{"compound": "KBi2", "space_group": "Fd-3m", "method": "GGA-PBEsol", "remark": "doubtful: the k-mesh, or the interpolation on it, may be too coarse", "ΔHf [eV/atom]": -0.4}
{"compound": "Ga6P3Sb2As", "space_group": "Pm", "method": "r²SCAN", "ΔHf [eV/atom]": -0.4}
{"compound": "Yb4S3O", "space_group": "Pm-3m", "method": "revTPSS", "ΔHf [eV/atom]": -2.4}
{"compound": "In₃Se₂S", "space_group": "Cm", "method": "PET-MAD-S 1.6+D3(BJ) (machine-learned potential)", "ΔHf [eV/atom]": -0.7}
{"compound": "1T-TiSe2", "space_group": "P-3m1", "method": "PET-OMAD-S (machine-learned potential)", "remark": "doubtful: it includes the strain energy of another functional's geometry", "ΔHf [eV/atom]": -1.1}
{"compound": "CuPN₂", "space_group": "I4̄2d", "method": "r²SCAN", "remark": "doubtful", "ΔHf [eV/atom]": -0.3}
{"compound": "MgSc₄In₂HfO₁₂", "space_group": "C2", "method": "GGA-PBE", "ΔHf [eV/atom]": -2.8}
{"compound": "Li₂TaSbO₆", "space_group": "R3̄", "method": "GGA-PBEsol", "ΔHf [eV/atom]": -2.3}
{"compound": "scandium titanium nitride ScTiN₂", "space_group": "P3m1", "method": "GGA-PBEsol", "ΔHf [eV/atom]": -2.0}
{"compound": "titanium nickel silicide TiNiSi₄", "space_group": "P4/mmm", "method": "GGA-PBEsol", "ΔHf [eV/atom]": -0.4}
{"compound": "Ta₃Nb₃P₄N₂", "space_group": "C2", "method": "GGA-PBE", "ΔHf [eV/atom]": -0.8}
{"compound": "intermetallic Fe₂CoNi", "space_group": "Pmmm", "method": "PET-OMat-S (machine-learned potential)", "ΔHf [eV/atom]": 0.0}